formula & symmetry & method & result & lab value \\
\hline
orthorhombic IrSi & - & DFT-LDA & density 13.27 g/cm³; energy above competing phases -36 meV/atom; states at Fermi level 0.37 per eV per atom & density = 13.1 g/cm³ \\
HfPt2 & Cmcm & r2SCAN+rVV10 & density 18.53 g/cm³; energy above competing phases 66 meV/atom; cohesive energy 7.42 eV/atom; states at Fermi level 0.55 per eV per atom & - \\
Al2S3 & Cc & r2SCAN meta-GGA & density 2.28 g/cm³; energy above competing phases -68 meV/atom; cohesive energy 4.45 eV/atom & Al2S3 (P61): cohesive energy = 4.59 eV per atom (heats of formation); Al2S3 (hexagonal, P63mc): density = 2.37 g/cm³ \\
RaY2O2 & I4/mmm & r2SCAN+rVV10 & density 4.94 g/cm³; energy above competing phases 115 meV/atom; cohesive energy 5.71 eV/atom; states at Fermi level 0.46 per eV per atom & - \\
Ru₂Si & No. 62 & r2SCAN meta-GGA & density 9.81 g/cm³; energy above competing phases 39 meV/atom; cohesive energy 6.15 eV/atom; states at Fermi level 0.73 per eV per atom & density = 9.749 g/cm³ (X-ray) \\
epsilon-Ag₂V₄O₁₁ & - & r2SCAN meta-GGA & density 4.86 g/cm³; energy above competing phases 4 meV/atom; cohesive energy 5.39 eV/atom & - \\
Zr12Sn3VO32 & I-42m & r2SCAN meta-GGA & density 6.24 g/cm³; energy above competing phases 47 meV/atom; cohesive energy 6.89 eV/atom & - \\
BeHgGe₂As₄ & No. 82 & r2SCAN meta-GGA & density 6.05 g/cm³; energy above competing phases 59 meV/atom; cohesive energy 3.02 eV/atom & - \\
TiFeNi₁₄ & No. 123 & r2SCAN meta-GGA & density 8.88 g/cm³; energy above competing phases 43 meV/atom; cohesive energy 4.74 eV/atom; states at Fermi level 1.12 per eV per atom & - \\
ZnIn₃AsSe₄ & No. 1 & r2SCAN+rVV10 & density 5.41 g/cm³; energy above competing phases 5 meV/atom; cohesive energy 3.25 eV/atom & - \\
YOS & Cmce & r2SCAN meta-GGA & density 4.57 g/cm³; cohesive energy 6.20 eV/atom & - \\
NiSi₂₆C₂₇ & No. 216 & r2SCAN meta-GGA & density 3.30 g/cm³; energy above competing phases 76 meV/atom; cohesive energy 6.36 eV/atom; states at Fermi level 0.05 per eV per atom & - \\
α-BaHf(PO₄)₂ & - & r2SCAN meta-GGA & density 4.70 g/cm³; energy above competing phases -15 meV/atom; cohesive energy 6.26 eV/atom & - \\
Nb₄O₅ & No. 65 & r2SCAN meta-GGA & density 6.76 g/cm³; energy above competing phases 32 meV/atom; cohesive energy 6.83 eV/atom; states at Fermi level 0.24 per eV per atom & - \\
Nd4Pt3Ga16 & P4/mmm & r2SCAN meta-GGA & density 8.66 g/cm³; energy above competing phases 26 meV/atom; states at Fermi level 0.22 per eV per atom & - \\
Ir₄BeGa₃ & No. 123 & r2SCAN meta-GGA & density 15.66 g/cm³; energy above competing phases 1 meV/atom; cohesive energy 5.60 eV/atom; states at Fermi level 0.15 per eV per atom & - \\